compound & symmetry & case & functional & remark & surface energy [J/m2] \\
\hline
NdCuO3 & Pbcm & (111) surface & r2SCAN & - & 0.97 \\
(110)-oriented AlCuNi2 surface & No. 225 & - & r2SCAN & - & 1.97 \\
(122)-oriented FeGeIrSbTa2 surface & No. 31 & NM calculation & r2SCAN+rVV10 & may be polar & 2.66 \\
(111)-oriented B2NiTa surface & No. 63 & - & r2SCAN & - & 2.90 \\
(10-14)-oriented Be27PoS26 surface & No. 160 & - & r2SCAN & - & 0.66 \\
CuAlSn2As4 & I-42m & (312) surface & r2SCAN & - & 0.79 \\
(112)-oriented Ag2CuS4Sb surface & No. 121 & - & r2SCAN & - & 0.33 \\
KBaScMoO6 & P4/nmm & (001) surface & r2SCAN & - & 0.82 \\